AgTiF6 [C2]
functional: r2SCAN+U
remark: the magnetic order is undecided
highest magnetic moment on any atom: 0.52 μB
volume magnetization μ<sub>0M</sub>: 0.10 T
magnitude of the spin polarization at the Fermi level: 100 %
ferromagnetic stabilization energy relative to the lowest competing magnetic order: 0.0 meV per magnetic atom

MnCrGeO<sub>6</sub> [Amm2]
functional: r2SCAN+U
highest magnetic moment on any atom: 2.59 μB
volume magnetization μ<sub>0M</sub>: 0.28 T
magnitude of the spin polarization at the Fermi level: 100 %
ferromagnetic stabilization energy relative to the lowest competing magnetic order: -7 meV per magnetic atom